Pt₅Ni₃ (Cmmm), treated as non-magnetic | MS-B86bl (remark: doubtful: it includes the strain energy of another functional's geometry) | energy relative to the ferromagnetic start 89.41 meV per Ni atom
LaMn₂GeSi (I4mm), +1% equibiaxial strain in (001) | AM05 | net moment 0.71 μB per atom
Ta2Al3 (Cmcm), at 5 GPa | optB88-vdW | density of states within about 0.2 eV of the Fermi level 0.554 states/eV per atom
LiHgSeH (R3̄m) | r²SCAN | volume 18.6 Å³ per atom
Sc6ZrNb (Pmm2) | HSE | computed band gap 0.00 eV
CaMoF6 (Fm-3m) | SevenNet-0 (machine-learned potential) | volume 19.5 Å³ per atom
MnCo₃Pt₂Ni₂ (P4̄m2), external pressure of 12 GPa | HSE | net moment 1.52 μB per atom
Mg₂NbN₃ (Cmce) | PET-OMat-S (machine-learned potential) | volume 13.0 Å³ per atom
CoPb₂ (C2/m) | optB86b-vdW | net moment 0.31 μB per atom
K₂TlPO₄ (Imm2) | WC | volume 17.2 Å³ per atom
Sr₂VGeO₆ (Fm3̄m), +0.75% shear, axes [001] and [110] | r²SCAN (remark: doubtful) | shortest distance from O to its first shell of neighbours 1.880 Å | longest distance from O to its first shell of neighbours 1.954 Å
Ti6NbWFe4 (I4/mmm) | PET-OMat-S (machine-learned potential) (remark: without LO-TO splitting) | top optical phonon 339 cm⁻¹
YPdAl₅ (P4/mmm), uniaxial strain ∥ [100]: +1% | GGA-PBEsol | volume 18.1 Å³ per atom
Bi₄SSeTe₄ (Cm) | GW (G0W0@r²SCAN) | computed smallest direct gap 1.066 eV
Ir₂Sn (Pnma) | r²SCAN | lattice constant a 5.683 Å | lattice constant b 4.107 Å | lattice constant c 8.244 Å | density 17.37 g/cm³ | mean distance to the nearest neighbour 2.686 Å
La₂NP (P4/nmm) | SevenNet-0 (machine-learned potential) | energy of formation -1.39 eV per atom